{"compound": "carbon ditelluride", "space_group": "R-3c", "system": "at 1 GPa", "method": "rVV10", "average volume per atom [Å^3/atom]": 30.8}
{"compound": "PbSiC2", "space_group": "Pmm2", "system": "on the lattice of SnSiC2", "method": "rev-vdW-DF2", "DOS within ~0.2 eV of E_F [states/eV per atom]": 0.309}
{"compound": "D019 V3Sn", "system": "-1.5% biaxial strain in the (0001) plane", "method": "PET-MAD-S 1.6 (machine-learned potential)", "E_strain [meV/atom]": 5.015, "mean in-plane normal stress in the tension-positive convention [GPa]": -3.579}
{"compound": "SnSTe", "space_group": "Pm", "system": "Pm order with 43% unlike pairs", "method": "r²SCAN+rVV10", "remark": "doubtful: a label or description may not fit the structure that was computed", "DOS within ~0.4 eV of E_F [states/eV per atom]": 0.227, "total-energy difference E − E(ordered Aem2) [meV/atom]": -40.41}
{"compound": "HfSe", "space_group": "P63/mmc", "system": "on the lattice of TiSe", "method": "HSE06", "theoretical energy band gap [eV]": 0.00}
{"compound": "Ru3Ir", "space_group": "P3m1", "system": "-2.4% biaxial strain in the (0001) plane", "method": "PBEsol", "DOS within ~0.4 eV of E_F [states/eV per atom]": 0.799, "E_strain [meV/atom]": 41.75, "mean in-plane normal stress in the tension-positive convention [GPa]": -21.32}
{"compound": "SnGeSi4C4", "space_group": "Cm", "system": "at 3 GPa", "method": "r2SCAN", "a-axis lattice constant [Å]": 17.28, "lattice parameter b [Å]": 3.239, "c [Å]": 4.760, "volumetric mass density [g cm⁻³]": 4.549, "average nearest-neighbor distance [Å]": 1.951, "shortest Si nearest-neighbour distance [Å]": 1.851}
{"compound": "Ni7PtSn8", "space_group": "P-3m1", "system": "-2.25% uniaxial strain along [1-100]", "method": "r2SCAN", "mean transverse normal strain [%]": 0.772}